Simulation summary

Compound & Space group & Case & Theory & Result \\
\hline
InHSe & P$\bar{1}$ & - & rVV10 & computed direct gap E$_g$,dir 1.077 eV \\
Rb2AcYS4 & P2/m & on the lattice of Rb2AcYSe4 & rMGGAC & computed direct gap E$_g$,dir 3.406 eV \\
BaAu$_2$HfSe$_3$S & P1 & - & HSE06 & computed direct gap E$_g$,dir 1.966 eV; reciprocal of the direction-averaged inverse hole effective mass 0.454 m₀ \\
BaAl$_2$SnO$_6$ & P$\bar{3}$m1 & - & HSEsol & computed direct gap E$_g$,dir 3.102 eV \\
Rb2NaInCl4 & P2/m & - & vdW-DF2 & computed direct gap E$_g$,dir 3.248 eV \\
As1 Br5 Rb2 & I4mm & - & LDA & computed direct gap E$_g$,dir 2.620 eV \\
Na$_2$CaGeCl$_6$ & R3 & - & PBEsol & computed direct gap E$_g$,dir 4.006 eV \\
Cs$_2$PdSe$_2$ & Immm & - & HSE06 & computed direct gap E$_g$,dir 2.362 eV \\